Task: estimate the r2SCAN result for the (Sn_{In} + V_{In}) complex in bixbyite In2O3 (In sites: CN = 6 to O, d_avg = 2.18 Å, and CN = 6 to O, d_avg = 2.19 Å, M = 2 μB (q = +2), 1 μB (q = +1)) (remark: one charge would lose its carrier to a band; such energies were too low in their lab check).
Answer: vertical emission energy for radiative capture of an electron by the defect in charge state +2 1.11 eV

Q: What does ωB97M-V/SMD//B3LYP-D4 with no outer waters give for aqueous [Zr(C9H6NO)(OH)3(H2O)] (distorted octahedral, singlet, ligand bound by 1 phenolic O and 1 ring N; ligand, in any protonation state: 8-hydroxyquinolinate)?
A: The Wiberg bond order between Zr and the ligand's phenolic O is 0.56, the Wiberg bond index (WBI) for Zr–N(ligand ring) is 0.30, the WBI_min(Zr–OH) is 0.82, the maximum zirconium–hydroxide bond order (Wiberg) is 0.87 and the Zr–OH₂ bond order (Wiberg) is 0.26.

Task: estimate the r2SCAN result for the (Mg_{Zn} + Li_{i}) complex in wurtzite ZnO (space group #186) (charge +1, Cs symmetry, local vibrational mode: the 3rd highest of 5, in a phonon gap).
Answer: proportion of the vibrational mode's kinetic energy localised on the magnesium of the defect 0.39, mode kinetic energy fraction on O at 1.96 Å from the defect Mg atom (higher value of 2 such neighbors) 0.10, fraction of the mode's kinetic energy on a nearby Zn atom (larger contribution of 2 such atoms) 0.09, mode kinetic energy fraction on O at 1.96 Å from the defect Mg atom (lower value of 2 such neighbors) 0.08, fraction of the mode's kinetic energy on a nearby Zn atom (smaller contribution of 2 such atoms) 0.07 and angle of the mode eigenvector to the crystallographic c axis at the defect's magnesium atom 86 °

Task: estimate the r²SCAN-D4/SMD//B3LYP-D4 result for the cleavage by aqueous HF of the Si–N bond of SiF2-NH in cyclic SiF2NH(SiH2NH)3, a cluster model for silicon nitride (3 additional explicit water molecules, 1 M etchant, associative mechanism) (remark: this method missed its lab check).
Answer: Gibbs free energy of the third intermediate (adduct) relative to the separated reactants at 25 °C 5.6 kJ mol⁻¹, G(INT4, adduct) − G(separated reactants) at 25 °C 5.7 kJ mol⁻¹, ΔG(TS4) vs. separated reactants (3 H transfers, 25 °C) 9.3 kJ mol⁻¹, free energy of intermediate 5 (adduct) at 25 °C with respect to the separated reactants -50.9 kJ mol⁻¹, ΔG of TS5 (Si–N cleavage) vs. separated reactants at 25 °C -20.1 kJ mol⁻¹ and Gibbs free energy change from the separated reactants to the product complex at 25 °C -53.4 kJ mol⁻¹

Task: estimate the r2SCAN result for an In atom (bonded to 5 O; to 6 O without the defect; 3.05 Å from the defect) at an O vacancy with one H 3.2 Å away (charge -1; as H on metal; the missing O was bonded to 3 In and 1 Ga; the metals nearest to the vacant site are Ga at 1.7 Å, In at 1.8 Å, In at 2.5 Å, Ga at 3.6 Å and Ga at 3.7 Å) in indium gallium oxide (amorphous, 1 In per 1 Ga) (remark: not checked against measurements; a learned potential made the glass; metals trap two of the electrons, and in HSE06 such forms are almost never as stable as charge +1; without the cell's charged background, about 0.2 eV higher per unit of positive charge; with the core hole its sign may differ).
Answer: In 1s binding energy shift in the initial-state approximation, relative to the In mean in the pristine film -0.11 eV and In 1s binding energy shift in the initial-state approximation, relative to the same atom without the defect 0.18 eV

Q: What does r²SCAN on HSE06 geometries give for the point defect Y_{Zr} in ordered Hf0.5Zr0.5O2 (space group #7) (polar orthorhombic phase, Hf and Zr in alternate (001) planes, charge 0, spin 1/2, about C1 symmetry, nucleus: Zr with 7 O at 1.98 to 2.27 Å, 3.12 Å from the atom with the most spin) (remark: a lower, rearranged state exists; the isotropic part is numerically unsure by about 3 MHz; the isotropic part lacks core polarization; in a test radical the isotropic part was over 25% off the all-electron value)?
A: The isotropic component of the ⁹¹Zr hyperfine tensor is 2.43 MHz.

Task: estimate the r²SCAN+rVV10 on rev-vdW-DF2 geometries result for an ordered monolayer of the alcohol C8H18O (R-OH → RO* + ½ H2, R = octyl) on clean Pt(111) single-crystal surface (Γ = 3.75 molecules nm⁻², 1/cell) (remark: not checked against measurements).
Answer: reaction energy per molecule relative to the uncoated surface and gas-phase molecules (negative = favorable) -0.35 eV and surface work function prior to functionalisation 5.85 eV

Q: What does rev-vdW-DF2 give for SiHCl3 on Ni/Si-terminated NiSi(111) with 1.7 preadsorbed CH2CHCH2 per nm² (slab area 1.16 × 10⁻¹⁴ cm² per cell)?
A: The q_ads (Bader) is -0.04 e, the adsorption-induced work function change is -0.25 eV and the ω_max of the adsorbate (harmonic) is 2230 1/cm.